Computed values

r2SCAN+rVV10 predicts that a C atom (in C10H26MoN3O; bonded to N and 3 C; one of 2 alike) of the adsorbed product of the step O-Mo(NtBu)2(NMe2)* + H2O → O-Mo(NtBu)(NHtBu)(NMe2)(OH)* (earlier: Mo(NtBu)2(NMe2)2 binds at O-H and loses NMe2 as HNMe2) on α-cristobalite SiO2(101) with 4.9 single silanols per nm² (coverage 0.61 per nm²) (remark: the product may have lower forms) has a bonded C–N distance of 1.47 Å, a smallest bond length d(C–C) of 1.52 Å, an upper end of the C–C bond-length range of 1.53 Å and a height relative to the topmost heavy atom of the surface before adsorption of 3.8 Å.
HSE predicts that C on B's site next to N on B's site in h-BN [P63/mmc] (at the measured lattice, charge 0, C1 symmetry) has a smallest bond length r(C–N) at the defect centre of 1.277 Å and a mean N–N distance (defect N to 2 neighbours) of 1.403 Å.
r2SCAN+rVV10 predicts that a C atom (in a molecule with no bond to the surface; bonded to N and 3 C; one of 2 alike) of intact adsorbed W(NtBu)2(NMe2)2 on (0001)-oriented β-Si<sub>3</sub>N<sub>4</sub> with surface concentrations of 6.0 × 10¹⁴ NH<sub>2</sub>/cm² and 6.0 × 10¹⁴ NH/cm² (coverage 0.67 × 10¹⁴ cm⁻²) has a bonded C–N distance of 1.44 Å, a bonded C–C distance of 1.53 Å and a height relative to the topmost heavy atom of the surface before adsorption of 3.6 Å.